DFT results

Fe56Co24B20 metallic glass
functional: DFT (r2SCAN)
remark: a learned potential made the glass
vibrational specific heat (harmonic, T = 500 K): 0.495 J g⁻¹ K⁻¹
vibrational specific heat (harmonic, T = 600 K): 0.503 J g⁻¹ K⁻¹

a-Ge23In6Se71
functional: r2SCAN+rVV10
remark: a learned potential made the glass
vibrational specific heat (harmonic, T = 100 K): 0.213 J g⁻¹ K⁻¹
vibrational specific heat (harmonic, T = 150 K): 0.256 J g⁻¹ K⁻¹
vibrational specific heat (harmonic, T = 200 K): 0.277 J g⁻¹ K⁻¹
vibrational specific heat (harmonic, T = 250 K): 0.289 J g⁻¹ K⁻¹
vibrational specific heat (harmonic, T = 300 K): 0.296 J g⁻¹ K⁻¹
vibrational specific heat (harmonic, T = 400 K): 0.303 J g⁻¹ K⁻¹

Fe67B25P8 metallic glass
functional: DFT (r2SCAN)
remark: a learned potential made the glass
vibrational specific heat (harmonic, T = 500 K): 0.545 J g⁻¹ K⁻¹
vibrational specific heat (harmonic, T = 600 K): 0.556 J g⁻¹ K⁻¹

amorphous Hf54Al23Si23 oxynitride with 50% N
functional: r2SCAN+rVV10
remark: a learned potential made the glass
vibrational specific heat (harmonic, T = 500 K): 0.405 J g⁻¹ K⁻¹
vibrational specific heat (harmonic, T = 600 K): 0.423 J g⁻¹ K⁻¹

Ni34Zr25Ti24P17 metallic glass
functional: DFT (r2SCAN)
remark: a learned potential made the glass
vibrational specific heat (harmonic, T = 100 K): 0.233 J g⁻¹ K⁻¹
vibrational specific heat (harmonic, T = 150 K): 0.310 J g⁻¹ K⁻¹
vibrational specific heat (harmonic, T = 200 K): 0.349 J g⁻¹ K⁻¹
vibrational specific heat (harmonic, T = 250 K): 0.371 J g⁻¹ K⁻¹
vibrational specific heat (harmonic, T = 300 K): 0.385 J g⁻¹ K⁻¹
vibrational specific heat (harmonic, T = 400 K): 0.399 J g⁻¹ K⁻¹

amorphous 62.6Ta2O5–37.4SiO2 (mol%)
functional: r2SCAN+rVV10
remark: a learned potential made the glass
vibrational specific heat (harmonic, T = 500 K): 0.393 J g⁻¹ K⁻¹
vibrational specific heat (harmonic, T = 600 K): 0.410 J g⁻¹ K⁻¹

a-Si0.65B0.29Y0.06O0.951N0.583
functional: r2SCAN+rVV10
remark: a learned potential made the glass
vibrational specific heat (harmonic, T = 500 K): 0.958 J g⁻¹ K⁻¹
vibrational specific heat (harmonic, T = 600 K): 1.03 J g⁻¹ K⁻¹

W53Zr28Al14Cu5 metallic glass
functional: DFT (r2SCAN)
remark: a learned potential made the glass
vibrational specific heat (harmonic, T = 100 K): 0.127 J g⁻¹ K⁻¹
vibrational specific heat (harmonic, T = 150 K): 0.156 J g⁻¹ K⁻¹
vibrational specific heat (harmonic, T = 200 K): 0.169 J g⁻¹ K⁻¹
vibrational specific heat (harmonic, T = 250 K): 0.177 J g⁻¹ K⁻¹
vibrational specific heat (harmonic, T = 300 K): 0.181 J g⁻¹ K⁻¹
vibrational specific heat (harmonic, T = 400 K): 0.186 J g⁻¹ K⁻¹

a-Ge15Te78Se7
functional: r2SCAN+rVV10
remark: a learned potential made the glass
vibrational specific heat (harmonic, T = 100 K): 0.174 J g⁻¹ K⁻¹
vibrational specific heat (harmonic, T = 150 K): 0.194 J g⁻¹ K⁻¹
vibrational specific heat (harmonic, T = 200 K): 0.202 J g⁻¹ K⁻¹
vibrational specific heat (harmonic, T = 250 K): 0.207 J g⁻¹ K⁻¹
vibrational specific heat (harmonic, T = 300 K): 0.209 J g⁻¹ K⁻¹
vibrational specific heat (harmonic, T = 400 K): 0.212 J g⁻¹ K⁻¹

amorphous 35.5ZrO2–32.3TiO2–24.7HfO2–7.5Al2O3 (mol%)
functional: r2SCAN+rVV10
remark: a learned potential made the glass
vibrational specific heat (harmonic, T = 500 K): 0.535 J g⁻¹ K⁻¹
vibrational specific heat (harmonic, T = 600 K): 0.555 J g⁻¹ K⁻¹

amorphous C45N23Si17H15 at 3.127 g/cm³
functional: r2SCAN+rVV10
remark: a learned potential made the glass; the glass is under strong stress; the alloy has partly unmixed
vibrational specific heat (harmonic, T = 500 K): 1.12 J g⁻¹ K⁻¹
vibrational specific heat (harmonic, T = 600 K): 1.26 J g⁻¹ K⁻¹

amorphous 65.6SiO2–31.8GeO2–2.6P2O5 (mol%)
functional: r2SCAN+rVV10
remark: a learned potential made the glass; the cells have voids
vibrational specific heat (harmonic, T = 500 K): 0.812 J g⁻¹ K⁻¹
vibrational specific heat (harmonic, T = 600 K): 0.862 J g⁻¹ K⁻¹

amorphous 54.5PbO–16.4Nb2O5–24.2ZrO2–4.8Bi2O3 (mol%)
functional: r2SCAN+rVV10
remark: a learned potential made the glass; the cells have voids
vibrational specific heat (harmonic, T = 500 K): 0.336 J g⁻¹ K⁻¹
vibrational specific heat (harmonic, T = 600 K): 0.345 J g⁻¹ K⁻¹

Co72Ta16B12 metallic glass
functional: DFT (r2SCAN)
remark: a learned potential made the glass
vibrational specific heat (harmonic, T = 500 K): 0.328 J g⁻¹ K⁻¹
vibrational specific heat (harmonic, T = 600 K): 0.332 J g⁻¹ K⁻¹

a-Al0.58La0.42O0.644N0.571
functional: r2SCAN+rVV10
remark: a learned potential made the glass
vibrational specific heat (harmonic, T = 500 K): 0.525 J g⁻¹ K⁻¹
vibrational specific heat (harmonic, T = 600 K): 0.545 J g⁻¹ K⁻¹

amorphous Hf74La17Si9 oxide
functional: r2SCAN+rVV10
remark: a learned potential made the glass
vibrational specific heat (harmonic, T = 500 K): 0.342 J g⁻¹ K⁻¹
vibrational specific heat (harmonic, T = 600 K): 0.353 J g⁻¹ K⁻¹

Fe67Co18Nb8B7 metallic glass
functional: DFT (r2SCAN)
remark: a learned potential made the glass; some cells are partly ordered
vibrational specific heat (harmonic, T = 500 K): 0.427 J g⁻¹ K⁻¹
vibrational specific heat (harmonic, T = 600 K): 0.432 J g⁻¹ K⁻¹

amorphous 86.4SiO2–13.6P2O5 (mol%)
functional: r2SCAN+rVV10
remark: a learned potential made the glass
vibrational specific heat (harmonic, T = 100 K): 0.264 J g⁻¹ K⁻¹
vibrational specific heat (harmonic, T = 150 K): 0.412 J g⁻¹ K⁻¹
vibrational specific heat (harmonic, T = 200 K): 0.536 J g⁻¹ K⁻¹
vibrational specific heat (harmonic, T = 250 K): 0.641 J g⁻¹ K⁻¹
vibrational specific heat (harmonic, T = 300 K): 0.730 J g⁻¹ K⁻¹
vibrational specific heat (harmonic, T = 400 K): 0.867 J g⁻¹ K⁻¹

a-As30Ge12S32Te26
functional: r2SCAN+rVV10
remark: a learned potential made the glass
vibrational specific heat (harmonic, T = 500 K): 0.325 J g⁻¹ K⁻¹
vibrational specific heat (harmonic, T = 600 K): 0.328 J g⁻¹ K⁻¹

amorphous In35Sn35Ge30 oxide
functional: r2SCAN+rVV10
remark: a learned potential made the glass
vibrational specific heat (harmonic, T = 100 K): 0.171 J g⁻¹ K⁻¹
vibrational specific heat (harmonic, T = 150 K): 0.251 J g⁻¹ K⁻¹
vibrational specific heat (harmonic, T = 200 K): 0.314 J g⁻¹ K⁻¹
vibrational specific heat (harmonic, T = 250 K): 0.361 J g⁻¹ K⁻¹
vibrational specific heat (harmonic, T = 300 K): 0.397 J g⁻¹ K⁻¹
vibrational specific heat (harmonic, T = 400 K): 0.443 J g⁻¹ K⁻¹

amorphous In71Zn29 oxide
functional: r2SCAN+rVV10
remark: a learned potential made the glass
vibrational specific heat (harmonic, T = 500 K): 0.441 J g⁻¹ K⁻¹
vibrational specific heat (harmonic, T = 600 K): 0.452 J g⁻¹ K⁻¹

amorphous Sn65In21Zn14 oxide
functional: r2SCAN+rVV10
remark: a learned potential made the glass
vibrational specific heat (harmonic, T = 100 K): 0.163 J g⁻¹ K⁻¹
vibrational specific heat (harmonic, T = 150 K): 0.241 J g⁻¹ K⁻¹
vibrational specific heat (harmonic, T = 200 K): 0.301 J g⁻¹ K⁻¹
vibrational specific heat (harmonic, T = 250 K): 0.347 J g⁻¹ K⁻¹
vibrational specific heat (harmonic, T = 300 K): 0.380 J g⁻¹ K⁻¹
vibrational specific heat (harmonic, T = 400 K): 0.421 J g⁻¹ K⁻¹

a-Ge30As21Se49
functional: r2SCAN+rVV10
remark: a learned potential made the glass
vibrational specific heat (harmonic, T = 500 K): 0.321 J g⁻¹ K⁻¹
vibrational specific heat (harmonic, T = 600 K): 0.323 J g⁻¹ K⁻¹

a-Ge38As31Te31
functional: r2SCAN+rVV10
remark: a learned potential made the glass
vibrational specific heat (harmonic, T = 500 K): 0.272 J g⁻¹ K⁻¹
vibrational specific heat (harmonic, T = 600 K): 0.273 J g⁻¹ K⁻¹

Co45Fe28B22Sc5 metallic glass
functional: DFT (r2SCAN)
remark: a learned potential made the glass
vibrational specific heat (harmonic, T = 500 K): 0.501 J g⁻¹ K⁻¹
vibrational specific heat (harmonic, T = 600 K): 0.510 J g⁻¹ K⁻¹

a-As5Se67Te28
functional: r2SCAN+rVV10
remark: a learned potential made the glass
vibrational specific heat (harmonic, T = 500 K): 0.266 J g⁻¹ K⁻¹
vibrational specific heat (harmonic, T = 600 K): 0.267 J g⁻¹ K⁻¹

amorphous Si86P14 oxide
functional: r2SCAN+rVV10
remark: a learned potential made the glass; the cells have voids
vibrational specific heat (harmonic, T = 500 K): 0.966 J g⁻¹ K⁻¹
vibrational specific heat (harmonic, T = 600 K): 1.03 J g⁻¹ K⁻¹

amorphous La60Ti35Si5 oxide
functional: r2SCAN+rVV10
remark: a learned potential made the glass
vibrational specific heat (harmonic, T = 100 K): 0.189 J g⁻¹ K⁻¹
vibrational specific heat (harmonic, T = 150 K): 0.274 J g⁻¹ K⁻¹
vibrational specific heat (harmonic, T = 200 K): 0.335 J g⁻¹ K⁻¹
vibrational specific heat (harmonic, T = 250 K): 0.379 J g⁻¹ K⁻¹
vibrational specific heat (harmonic, T = 300 K): 0.411 J g⁻¹ K⁻¹
vibrational specific heat (harmonic, T = 400 K): 0.451 J g⁻¹ K⁻¹

a-H40Si37B18C5 (mass density 2.195 g cm⁻³)
functional: r2SCAN+rVV10
remark: a learned potential made the glass; the alloy has partly unmixed
vibrational specific heat (harmonic, T = 100 K): 0.323 J g⁻¹ K⁻¹
vibrational specific heat (harmonic, T = 150 K): 0.518 J g⁻¹ K⁻¹
vibrational specific heat (harmonic, T = 200 K): 0.691 J g⁻¹ K⁻¹
vibrational specific heat (harmonic, T = 250 K): 0.839 J g⁻¹ K⁻¹
vibrational specific heat (harmonic, T = 300 K): 0.964 J g⁻¹ K⁻¹
vibrational specific heat (harmonic, T = 400 K): 1.15 J g⁻¹ K⁻¹

a-Sn5Se95
functional: r2SCAN+rVV10
remark: a learned potential made the glass
vibrational specific heat (harmonic, T = 100 K): 0.226 J g⁻¹ K⁻¹
vibrational specific heat (harmonic, T = 150 K): 0.262 J g⁻¹ K⁻¹
vibrational specific heat (harmonic, T = 200 K): 0.280 J g⁻¹ K⁻¹
vibrational specific heat (harmonic, T = 250 K): 0.289 J g⁻¹ K⁻¹
vibrational specific heat (harmonic, T = 300 K): 0.295 J g⁻¹ K⁻¹
vibrational specific heat (harmonic, T = 400 K): 0.300 J g⁻¹ K⁻¹

amorphous Ge42As28Se30
functional: r2SCAN+rVV10
remark: a learned potential made the glass
vibrational specific heat (harmonic, T = 500 K): 0.325 J g⁻¹ K⁻¹
vibrational specific heat (harmonic, T = 600 K): 0.327 J g⁻¹ K⁻¹

amorphous Ge37In20Se43
functional: r2SCAN+rVV10
remark: a learned potential made the glass
vibrational specific heat (harmonic, T = 100 K): 0.215 J g⁻¹ K⁻¹
vibrational specific heat (harmonic, T = 150 K): 0.253 J g⁻¹ K⁻¹
vibrational specific heat (harmonic, T = 200 K): 0.270 J g⁻¹ K⁻¹
vibrational specific heat (harmonic, T = 250 K): 0.280 J g⁻¹ K⁻¹
vibrational specific heat (harmonic, T = 300 K): 0.285 J g⁻¹ K⁻¹
vibrational specific heat (harmonic, T = 400 K): 0.290 J g⁻¹ K⁻¹